Calculated properties

a free-standing (111) film of 2 cation layers cut from monoclinic (P21/c) HfO2, with 4 × (O replaced by 2 F) on each face per 49 Å² cell
functional: r2SCAN+rVV10
remark: not checked against measurements; it may have no barrier to the lower form; only metastable
average Bader charge on the cations of cation plane 1, counting inwards from the surface (mean of the two sides): 2.73 e

shorted MIM structure with TiN(001) plates and a (001)-oriented P4mm BaTiO₃ insulator, 17 cation planes thick, ending in BaO, rock-salt TiN strained to fit the film, abrupt single-domain model
functional: spin-polarized r2SCAN+rVV10 on geometries relaxed without spin
remark: the same calculation in HSE06 missed its lab check; the electrode is strained by up to 6.1%; carriers spilled into the film in r2SCAN+rVV10, so barriers and fields reflect a pinned band edge, not the interface
electron Schottky barrier height with polarization pointing away from the interface: -0.46 eV
electron injection barrier at the electrode to which the polarization points: 0.00 eV
p-type SBH (polarization away from the interface): 2.69 eV
φBp at the interface where P points from the film into the electrode: 2.23 eV

bare anatase TiO2(101), etch step Cl2(g) → Cl (on 1 O) + Cl (on 1 Ti) (Cl2 breaking its Cl-Cl bond), 1.16 nm² cell
functional: RPBE//r2SCAN+rVV10
remark: not checked against measurements
E(TS) − E(adsorbed state): 1.10 eV
transition-state energy relative to the separated reactants: 1.24 eV
reverse reaction barrier: 0.55 eV
overall activation energy, taken as the largest climb from any state to a later one: 1.24 eV

Si0.5Ge0.5(100), with OH on each dimer's Si and H on its Ge, on alternate sides of the row, reaction Ge-H* + aniline → Ge-NHPh* + H2, supercell area 1.22 nm², p_gas = 10 Pa
functional: transition-state theory on HSE06-D3(BJ)//r2SCAN+rVV10
remark: r2SCAN+rVV10 missed its lab check on sticking probabilities; one random arrangement of the alloy; with estimated vibrations
log10(net TOF / s⁻¹) at 150 °C, without competing reactions: -12.7
log10(net TOF / s⁻¹) at 250 °C, without competing reactions: -10.6
log10(net TOF / s⁻¹) at 350 °C, without competing reactions: -9.1
log10(net TOF / s⁻¹) at 450 °C, without competing reactions: -8.0

amorphous InGaZnO4 of low density (4.75 g/cm³), O atom (neighbours Zn at 1.88 Å (which has 3 O), Zn at 1.94 Å (4 O), In at 2.12 Å (4 O); 2.99 Å from the defect) at an O vacancy (charge +1; the missing O was bonded to 3 In; nearest metals In at 2.2 Å, In at 2.3 Å, In at 3.0 Å, Zn at 3.2 Å and In at 3.7 Å)
functional: HSE06 on r2SCAN geometries
remark: not checked against measurements; a learned potential made the glass; this form is never the stable one in HSE06
A_iso(¹⁷O): -81.0 MHz
oxygen-17 principal hyperfine parameter A of smallest magnitude: -73.4 MHz
principal value of A(¹⁷O) with the second-largest magnitude: -73.5 MHz
¹⁷O hyperfine principal value (largest in magnitude): -96.1 MHz

free-standing (011) slab of monoclinic (P21/c) ZrO₂ with 8 cation layers, p(1×2) cell, clean slab
functional: one-shot HSE06 on r2SCAN+rVV10 orbitals and geometries
remark: this method missed its lab check; the k-mesh can miss a band edge
average bulk-referenced IP of the two surfaces: 7.02 eV

dissociative electron capture by gaseous MgH(NH₂) to give Mg(NH₂)⁻ and atomic hydrogen
functional: ωB97M-V//ωB97X-D3(BJ)
remark: not checked against measurements
0 K thermochemical threshold energy: 2.02 eV

adlayer of acac on Si-terminated PtSi(011) (axes b < a < c), 1.58 nm² cell, acac: acetylacetonate
functional: r2SCAN+rVV10//rev-vdW-DF2
remark: not checked against measurements; lies above a mixture of thinner and denser layers in rev-vdW-DF2
coverage-dependent average formation energy per adsorbate, θ = 3.2 nm⁻², relative to CH₄, H₂O and H₂ in the gas phase: 4.13 eV

Ga₂O₃ with an amorphous structure, H atom (of a hydroxyl; nearest O at 1.006 and 1.57 Å; its O has Ga at 2.00 Å (which has 6 O), Ga at 2.00 Å (5 O), Ga at 2.32 Å (5 O)) at interstitial H (charge +1; as a hydroxyl; nearest metals Ga at 2.4 Å, Ga at 2.5 Å, Ga at 2.6 Å, Ga at 2.6 Å and Ga at 2.7 Å)
functional: HSE06 on r2SCAN geometries
remark: such values missed their lab check, which had only other elements; a learned potential made the glass
²H quadrupole coupling constant C_Q: 0.174 MHz
asymmetry parameter η of the electric field gradient tensor: 0.01

vanadium(III) bromide in R3̄
functional: optB88-vdW//rev-vdW-DF2
remark: not checked against measurements; open d shells are described poorly without a U
ΔfG at T = 200 °C, harmonic, referenced to V(s) + Br₂(g) at p(Br₂) = 1 bar: -0.913 eV per atom
ΔfG at T = 300 °C, harmonic, referenced to V(s) + Br₂(g) at p(Br₂) = 1 bar: -0.854 eV per atom
ΔfG at T = 400 °C, harmonic, referenced to V(s) + Br₂(g) at p(Br₂) = 1 bar: -0.796 eV per atom

amorphous hydrogenated silicon carbonitride (a-SiCN:H) containing 21 at.% hydrogen (Si₄₆N₃₂C₂₆H₂₈ model), reaction Si-H + HF → Si-F + H2 of one molecule with one Si-H bond, at one 1.49 Å bond picked as typical, with the attacked Si bonded to H at 1.49, N at 1.87, C at 1.88 and C at 1.98 Å, and the leaving H to 1 Si, with the molecule beside it, before it reacts
functional: r2SCAN+rVV10
remark: the glass is a bond-switching model
internuclear distance r between the attacked silicon and the leaving hydrogen: 1.49 Å
Si–F distance (attacked atom to the molecule's F): 4.07 Å
distance between the F of the molecule and the transferred H: 0.98 Å
separation between the leaving and transferred hydrogen atoms: 3.25 Å

H interstitial in amorphous In-Ga-Zn-O (In:Ga:Zn = 2:2:1), N = 168 atoms, sample 4
functional: HSE06 + transition-state theory with r2SCAN prefactors
remark: a learned potential made the glass; the activation energy is too high, to judge by measurements
base-10 logarithm of the defect diffusivity in cm²/s at 100 °C in the +1 charge state: -18.6
base-10 logarithm of the defect diffusivity in cm²/s at 200 °C in the +1 charge state: -15.1
base-10 logarithm of the defect diffusivity in cm²/s at 300 °C in the +1 charge state: -12.9
base-10 logarithm of the defect diffusivity in cm²/s at 400 °C in the +1 charge state: -11.3

the reaction 1/2 IrAl(s) + Al(CH3CH(CH2)CH3)3(g) → 1/2 IrAl3(s) + 21/4 C(s) + 27/4 CH4(g)
functional: rev-vdW-DF2
remark: this method missed its lab check, putting depositions too far uphill
electronic energy of reaction: -3.01 eV
reaction free energy at 200 °C with each gas at 1 bar: -6.89 eV
reaction free energy at 300 °C with each gas at 1 bar: -7.61 eV
reaction free energy at 400 °C with each gas at 1 bar: -8.30 eV

the reaction H2O* → OH* + H* on Ir(111) precovered with 13.6 F per nm², 1.03 nm² cell
functional: r2SCAN+rVV10//rev-vdW-DF2
remark: the same calculation in rev-vdW-DF2 missed its lab check on clean surfaces' barriers; any barrier to entering the layer is left out
ETS relative to the gas-phase reactant: -0.20 eV

diamond cubic silicon in Fd3̄m, Ga(Si)–B(Si) center, ground-state structure at each charge state q
functional: DD-r2SCAN
remark: the spin is unsure
P_min (q = 0), lowest principal value of the elastic dipole tensor Pij (P > 0 for expansion): -8.8 eV
middle principal value of the elastic dipole tensor Pij at q = 0 (positive = expands the crystal): -2.8 eV
largest eigenvalue of the defect force-dipole tensor at charge 0 (positive when the defect expands the lattice): -2.8 eV

gaseous CF3C≡CF⁻, doublet, anion of: tetrafluoropropyne
functional: ωB97X-D3(BJ)
lowest Hirshfeld spin population on a single C atom: 0.05
highest Hirshfeld atomic spin density on any C atom: 0.53

(101)-oriented alpha-cristobalite SiO₂ with 4.9 Q3 Si-OH surface sites per nm², band of the Hf-N stretch of NH bonded to Hf and N (mixed with the skeletal bend at NH bonded to Hf and N; one mode per cell) at the reacting site after the step O-HfCl3* + N2H4 → O-HfCl2(NHNH2)* + HCl (earlier: HfCl4 binds at O-H and loses Cl as HCl), 1.6 nm² per periodic cell
functional: r2SCAN+rVV10
remark: such values missed their lab check in r2SCAN+rVV10; the product may have lower forms
wave number (harmonic): 554 cm⁻¹
harmonic vibrational frequency upon H-to-D isotopic substitution: 509 cm⁻¹

CH₃CH(ads) → CH₃C(ads) + H(ads) on the Cu(111) surface
functional: rev-vdW-DF2
remark: not checked against measurements
ΔEr (each adsorbed species calculated separately): 0.17 eV

the gas-phase abstraction HfCl4 + SiH3 → HfCl3 + SiH3Cl
functional: transition-state theory with Eckart tunneling on CCSD(T)//ωB97X-D3(BJ)
remark: not checked against measurements; strong spin-orbit coupling is left out; its basis overbinds saddles with such heavy atoms, so the barrier is probably too low
base-10 logarithm of the limiting high-pressure rate constant k∞ in cm³ molecule⁻¹ s⁻¹ at 100 °C: -18.4
base-10 logarithm of the limiting high-pressure rate constant k∞ in cm³ molecule⁻¹ s⁻¹ at 200 °C: -17.2
base-10 logarithm of the limiting high-pressure rate constant k∞ in cm³ molecule⁻¹ s⁻¹ at 300 °C: -16.5
base-10 logarithm of the limiting high-pressure rate constant k∞ in cm³ molecule⁻¹ s⁻¹ at 400 °C: -15.9

wurtzite Al₀.₇₅Sc₀.₂₅N with 4.17% Si on the cation sublattice and 4.17% C on the anion sublattice, unstressed, disorder represented by a single Al₃₄Sc₁₂Si₂C₂N₄₆ quasirandom cell
functional: DFT (LDA)
remark: the same calculation in r2SCAN+rVV10 missed its lab check
high-frequency relative permittivity ε∞ perpendicular to c: 5.27
ion-clamped dielectric constant parallel to c: 5.58

LiF (100), reaction Li* + F* + PMe3(g) → Li vacancy + LiF(PMe3)(g) at a top Li atom (originally bonded to 5 F), 1.18 nm² slab cell
functional: rev-vdW-DF2//r2SCAN+rVV10
remark: not checked against measurements
overall reaction energy per removed atom: 3.12 eV

single gas-phase pair of neutral Rb and La atoms, lowest of the calculated electronic states
functional: scalar-relativistic r2SCAN
energy gap between the two lowest electronic configurations found at 0.35 Å: 0.55 eV
energy gap between the two lowest electronic configurations found at 0.6 Å: 0.14 eV
energy gap between the two lowest electronic configurations found at 0.7 Å: 0.36 eV
energy gap between the two lowest electronic configurations found at 0.8 Å: 0.69 eV
energy gap between the two lowest electronic configurations found at 0.9 Å: 0.07 eV
energy gap between the two lowest electronic configurations found at 1 Å: 0.34 eV

H-terminated Ge(111) except at the reaction site, reaction Cl* + H* → HCl(g) (recombinative desorption) at two neighbouring top atoms (Ge-Cl and Ge-H), in-plane supercell area 1.25 nm²
functional: RPBE//r2SCAN+rVV10
remark: r2SCAN+rVV10 missed its lab check on barriers; no saddle was found
activation energy barrier (Ea): 1.65 eV

otherwise clean Ge(001)-2×1, reaction H* + Cl* → HCl(g) (recombinative desorption) at neighbouring atoms of two dimers in one row (Ge-H and Sn-Cl), 2.56 nm² cell
functional: r2SCAN+rVV10
remark: this method missed its lab check on barriers; the saddle may be that of another motion
activation energy barrier (Ea): 1.39 eV
energy barrier of the reverse surface reaction, from adsorbed products: 0.09 eV
effective energy barrier including the desorption step (largest climb from any state to any later state): 1.66 eV